Simulation summary

With r²SCAN, we obtain for a C–C defect pair (C_As–C_As) in c-boron arsenide (charge 0) (remark: such values missed their lab check, which had only other elements; one k-point can split like atoms by about 0.3 eV) an initial-state ΔBE(B 1s) vs. defect-free crystal (single atom at r = 1.5 Å from defect center) of 0.86 eV, an initial-state B 1s core-level binding-energy shift relative to the perfect crystal, averaged over 2 atoms 2.3 Å from the defect center of 0.07 eV, an initial-state B 1s core-level binding-energy shift relative to the perfect crystal, averaged over 2 atoms 2.5 Å from the defect center of 0.15 eV, an initial-state ΔBE(B 1s) vs. defect-free crystal (single atom at r = 3.2 Å from defect center) of 0.08 eV, an initial-state ΔBE(B 1s) vs. defect-free crystal (single atom at r = 3.4 Å from defect center) of -0.30 eV and an initial-state ΔBE(B 1s) vs. defect-free crystal (single atom at r = 3.5 Å from defect center) of 0.44 eV.
With r²SCAN, we obtain for a N–Be defect pair (N_B–Be_B) in hexagonal boron nitride (at the measured lattice, charge -1) (remark: such values missed their lab check, which had only other elements) an initial-state ΔBE(B 1s) vs. defect-free crystal (single atom at r = 2.1 Å from defect center) of -1.24 eV, an initial-state ΔBE(B 1s) vs. defect-free crystal (single atom at r = 2.2 Å from defect center) of -1.20 eV, an initial-state B 1s core-level binding-energy shift relative to the perfect crystal, averaged over 2 atoms 3.3 Å from the defect center of -0.66 eV, an initial-state B 1s core-level binding-energy shift relative to the perfect crystal, averaged over 2 atoms 3.4 Å from the defect center of -1.38 eV, an initial-state ΔBE(B 1s) vs. defect-free crystal (single atom at r = 3.7 Å from defect center) of -0.64 eV and an initial-state ΔBE(B 1s) vs. defect-free crystal (single atom at r = 3.8 Å from defect center) of -1.34 eV.